We ran r2SCAN on r2SCAN+rVV10 geometries on a Cl atom (in ClSi; bonded to Si) of reacted Si2Cl6 (split into ClSi (on Ru), 3 × Cl (on Ru) and Cl2Si (on Ru)) on Ru(0001) (clean surface) (coverage 0.99 per nm²) (remark: other products may be lower) and found that its ground-state QTAIM charge of Cl is -0.74 e, its Q_Bader of Cl (final state, incl. core-hole charge) is -0.07 e and its core-hole-induced increase in the adsorbate's Bader electron count (overestimates CT) is 1.02.
When a Cl atom (bonded to Si of the surface) of the adsorbed product of the step MoO2Cl2 → MoO2Cl* + Cl* on bare Si(100), with buckled dimers (p(2×2)) (coverage 0.85 per nm²) is calculated with r2SCAN on r2SCAN+rVV10 geometries (remark: the product may have lower forms), the ground-state QTAIM charge of Cl is -0.76 e.
When a Cl atom (in CHCl2HfO2; bonded to Hf; one of 2 alike) of the adsorbed product of the step O-HfCl3* + HCOOH → O-HfCl2(O2CH)* + HCl (earlier: HfCl4 binds at O-H and loses Cl as HCl) on (101) surface of α-cristobalite SiO2 with a single-silanol density of 4.9 nm⁻² (coverage 0.61 per nm²) is calculated with r2SCAN on r2SCAN+rVV10 geometries (remark: the product may have lower forms), the ground-state QTAIM charge of Cl is -0.60 e, the Q_Bader of Cl (final state, incl. core-hole charge) is 0.12 e, the core-hole-induced increase in the adsorbate's Bader electron count (overestimates CT) is 0.15 and the range of initial-state Cl 2p3/2 core-level shifts among like atoms (max − min) is 0.25 eV.
We ran r2SCAN on r2SCAN+rVV10 geometries on a Cl atom (bonded to Si of the surface) of reacted SiH2Cl2 (split into ClH2Si (on N and Si) and Cl (on Si)) on clean (0001) surface of β-Si3N4 (coverage 0.67 per nm²) (remark: the surface is metastable, as it has a lower form; other products may be lower) and found that its ground-state QTAIM charge of Cl is -0.75 e, its Q_Bader of Cl (final state, incl. core-hole charge) is 0.01 e and its core-hole-induced increase in the adsorbate's Bader electron count (overestimates CT) is 0.21.
When a Cl atom (bonded to Si, and to In of the surface) of intact adsorbed Si2Cl6 on pristine surface of amorphous InGaZnO4 (coverage 0.86 per nm²) is calculated with r2SCAN on r2SCAN+rVV10 geometries (remark: one small patch, and a learned potential made the glass; at best metastable, as a reacted form is lower), the ground-state QTAIM charge of Cl is -0.71 e, the Q_Bader of Cl (final state, incl. core-hole charge) is -0.02 e and the core-hole-induced increase in the adsorbate's Bader electron count (overestimates CT) is 0.15.
When a Cl atom (bonded to 3 Cu of the surface) of reacted SiCl2 (split into ClSi (on Cu) and Cl (on Cu)) on bare Cu(111) (coverage 1.14 per nm²) is calculated with r2SCAN on r2SCAN+rVV10 geometries (remark: other products may be lower), the ground-state QTAIM charge of Cl is -0.54 e, the Q_Bader of Cl (final state, incl. core-hole charge) is -0.03 e and the core-hole-induced increase in the adsorbate's Bader electron count (overestimates CT) is 0.55.
We ran DFT (r2SCAN) on one Cl atom captured by the Al monovacancy in tetragonal titanium trialuminide in I4/mmm (the lowest of the inequivalent Al sites, Cl next to 4 Ti and 8 Al) and found that its net Bader charge of chlorine is -1.01 e and its V_Bader(Cl) is 18.3 Å³.
We ran r2SCAN on r2SCAN+rVV10 geometries on a Cl atom (bonded to Hf, and to 2 Hf of the surface) of intact adsorbed HfCl4 on bare monoclinic HfO2(-111) (coverage 0.76 per nm²) (remark: partly dissociated, with a bond stretched by over 18%) and found that its ground-state QTAIM charge of Cl is -0.72 e, its Q_Bader of Cl (final state, incl. core-hole charge) is 0.00 e and its core-hole-induced increase in the adsorbate's Bader electron count (overestimates CT) is 0.20.
We ran r2SCAN on r2SCAN+rVV10 geometries on a Cl atom (bonded to 2 Ni and Al of the surface) of reacted ClF3 (split into Cl (on Al and Ni) and 3 × F (on Al)) on pristine NiAl (110) facet (coverage 1.08 per nm²) (remark: other products may be lower) and found that its ground-state QTAIM charge of Cl is -0.66 e, its Q_Bader of Cl (final state, incl. core-hole charge) is -0.10 e and its core-hole-induced increase in the adsorbate's Bader electron count (overestimates CT) is 0.47.
We ran r2SCAN on r2SCAN+rVV10 geometries on a Cl atom (bonded to Ti of the surface) of reacted TaCl5 (split into Cl4Ta (on Si and Ti) and Cl (on Ti)) on bare C54-TiSi2(001) (coverage 0.64 per nm²) (remark: the thin slab distorts; the surface is metastable, as it has a lower form; other products may be lower) and found that its ground-state QTAIM charge of Cl is -0.63 e, its Q_Bader of Cl (final state, incl. core-hole charge) is -0.01 e and its core-hole-induced increase in the adsorbate's Bader electron count (overestimates CT) is 0.45.
When a Cl atom (in Cl3Si; bonded to Si) of the adsorbed product of the step SiCl4 → SiCl3* + Cl* on Mo(110) (clean surface) (coverage 0.89 per nm²) is calculated with r2SCAN on r2SCAN+rVV10 geometries (remark: the product may have lower forms; a charge-transfer final state, so the main line may lie higher), the Q_Bader of Cl (final state, incl. core-hole charge) is -0.07 e and the core-hole-induced increase in the adsorbate's Bader electron count (overestimates CT) is 0.71.
We ran r2SCAN on r2SCAN+rVV10 geometries on a Cl atom (bonded to Ta, and to Al of the surface; Cl-Ta 2.72 Å, Cl-surface Al 2.31 Å) of intact adsorbed TaCl5 on a-Al2O3 with F coverage of 7.2 nm⁻² (coverage 0.90 per nm²) (remark: one small patch, and a learned potential made the glass; the surface is metastable, as it has a lower form; a bond of the surface opens) and found that its ground-state QTAIM charge of Cl is -0.76 e, its Q_Bader of Cl (final state, incl. core-hole charge) is -0.02 e and its core-hole-induced increase in the adsorbate's Bader electron count (overestimates CT) is 0.13.
We ran r2SCAN on r2SCAN+rVV10 geometries on a Cl atom (bonded to Mo) of intact adsorbed MoCl5 on Ir(111) (clean surface) (coverage 0.98 per nm²) (remark: may be in another magnetic state) and found that its ground-state QTAIM charge of Cl is -0.48 e.
We ran r2SCAN on r2SCAN+rVV10 geometries on a Cl atom (bonded to Mo, and to 2 Co of the surface) of intact adsorbed MoO2Cl2 on Co(0001) (clean surface) (coverage 1.19 per nm²) (remark: partly dissociated, with a bond stretched by over 18%; at best metastable, as a reacted form is lower) and found that its ground-state QTAIM charge of Cl is -0.55 e, its Q_Bader of Cl (final state, incl. core-hole charge) is -0.05 e and its core-hole-induced increase in the adsorbate's Bader electron count (overestimates CT) is 0.62.
We ran r2SCAN on r2SCAN+rVV10 geometries on a Cl atom (in Cl2HHfO; bonded to Hf; accepting an H bond from O; one of 2 alike) of the adsorbed product of the step O-HfCl3* + H2O → O-HfCl2(OH)* + HCl (earlier: HfCl4 binds at O-H and loses Cl as HCl) on a-Ta2O5 (4.7 OH/nm²) (coverage 0.79 per nm²) (remark: one small patch, and a learned potential made the glass; the surface is metastable, as it has a lower form; the product may have lower forms) and found that its ground-state QTAIM charge of Cl is -0.70 e, its Q_Bader of Cl (final state, incl. core-hole charge) is 0.05 e and its core-hole-induced increase in the adsorbate's Bader electron count (overestimates CT) is 0.17.
We ran r2SCAN on r2SCAN+rVV10 geometries on a Cl atom (in ClMoO2; bonded to Mo) of the adsorbed product of the step N-H* + MoO2Cl2 → N-MoO2Cl* + HCl on GaN(10-10), with one NH2 on each top Ga and one H on each top N (coverage 1.01 per nm²) (remark: the product may have lower forms) and found that its ground-state QTAIM charge of Cl is -0.62 e, its Q_Bader of Cl (final state, incl. core-hole charge) is 0.06 e and its core-hole-induced increase in the adsorbate's Bader electron count (overestimates CT) is 0.26.
When a Cl atom (bonded to Al and 2 Ru of the surface) of reacted TaCl5 (split into Cl4Ta (on Al and Ru) and Cl (on Al and Ru)) on pristine RuAl (110) facet (coverage 1.00 per nm²) is calculated with r2SCAN on r2SCAN+rVV10 geometries (remark: other products may be lower), the ground-state QTAIM charge of Cl is -0.62 e, the Q_Bader of Cl (final state, incl. core-hole charge) is -0.11 e and the core-hole-induced increase in the adsorbate's Bader electron count (overestimates CT) is 0.57.
When an additional Cl atom in a-Ta2N (in one cell, at the most stable site, with nearby atoms Ta 2.44, Ta 2.46, Ta 2.50, Ta 2.72 Å away) is calculated with DFT (r2SCAN) (remark: a learned potential made the glass), the QTAIM charge on Cl is -0.83 e, the approximate partial atomic volume of chlorine is 13.6 Å³ and the largest displacement of any host atom (here N) is 0.69 Å.
When a Cl atom (in Cl2MoO; bonded to Mo, and to 2 W of the surface) of the adsorbed product of the step MoO2Cl2 → MoOCl2* + O* on W(110) (clean surface) (coverage 0.88 per nm²) is calculated with r2SCAN on r2SCAN+rVV10 geometries (remark: the product may have lower forms), the ground-state QTAIM charge of Cl is -0.62 e, the Q_Bader of Cl (final state, incl. core-hole charge) is -0.10 e and the core-hole-induced increase in the adsorbate's Bader electron count (overestimates CT) is 0.63.
When the Ge_Zr–Cl_O complex in m-zirconium(IV) oxide (charge +1, on the O site with 3 Zr at 2.05 to 2.16 Å, atom: Cl with 1 Ge at 2.32 Å, 2 Zr at 2.50 to 2.53 Å and 8 O at 2.70 to 2.99 Å, part of the defect) is calculated with DFT (r2SCAN), the Cl Bader charge q (ground state) is -0.65 e.
When interstitial Cl in ScAl in Pm-3m (most stable site, Cl next to 2 Al and 4 Sc) is calculated with DFT (r2SCAN), the net Bader charge of chlorine is -1.39 e and the V_Bader(Cl) is 19.4 Å³.
We ran r2SCAN on r2SCAN+rVV10 geometries on a Cl atom (bonded to Si and Co of the surface) of reacted TiCl4 (split into Cl3Ti (on Co and Si) and Cl (on Co and Si)) on uncovered (111) face of CoSi2 with a terminal silicon–cobalt–silicon trilayer (coverage 0.91 per nm²) (remark: other products may be lower) and found that its ground-state QTAIM charge of Cl is -0.66 e, its Q_Bader of Cl (final state, incl. core-hole charge) is -0.09 e and its core-hole-induced increase in the adsorbate's Bader electron count (overestimates CT) is 0.51.
When a Cl atom (bonded to Mo) of intact adsorbed MoO2Cl2 on unpassivated germanium (100) in the p(2×2) tilted-dimer structure (coverage 0.78 per nm²) is calculated with r2SCAN on r2SCAN+rVV10 geometries, the ground-state QTAIM charge of Cl is -0.49 e.